First-principles data

We ran r²SCAN on HSE06 geometries on the Kᵢ–C_Si pair in quartz (SiO₂) (P3₂21, No. 154) (charge 0, spin 1/2, about C1 symmetry, nucleus: O with 1 C at 1.38 Å, 1 Si at 1.64 Å and 1 K at 2.80 Å, 1.38 Å from the atom with the most spin) and found that its quadrupole coupling eQVzz/h of ¹⁷O is -9.07 MHz and its net spin on the atom (in its Voronoi cell) is 0.086 electrons.

We ran r²SCAN on HSE06 geometries on the Sr_Zr–C_O pair in monoclinic ZrO₂ (P2₁/c, No. 14) (charge +1, spin 1/2, on the O site with 3 Zr at a mean 2.09 Å, about C1 symmetry, nucleus: O with 4 Zr at 2.13 to 2.28 Å, 3.09 Å from the atom with the most spin) (remark: this charge is never the stable one) and found that its quadrupole coupling eQVzz/h of ¹⁷O is 0.39 MHz and its net spin on the atom (in its Voronoi cell) is 0.032 electrons.